An O atom (bonded to 2 In and 2 Zn; 3.69 Å from the defect) at interstitial H (charge -1; as H on metal; nearest metals Zn at 1.6 Å, Zn at 1.6 Å, In at 2.7 Å, Zn at 3.1 Å and Zn at 3.2 Å) in amorphous In-Ga-Zn oxide (In:Ga:Zn = 1:3:6) was studied in r2SCAN (remark: such values missed their lab check; a learned potential made the glass; usually not the lowest form at this charge; includes a lasting rearrangement of the glass), where its NQCC C_Q for ¹⁷O equals -3.28 MHz and its quadrupolar asymmetry equals 0.73.